| crystal | symmetry | case | functional | remark | fault energy after the whole slip (relaxed only along the normal) [mJ/m²] |
|---|---|---|---|---|---|
| AlIr | Pm3̄m | 1/2[11̄1](110) slip, ε_xx = ε_yy = −2%, with x and y in the plane | PBEsol on r2SCAN geometries | not checked against measurements | 1198 |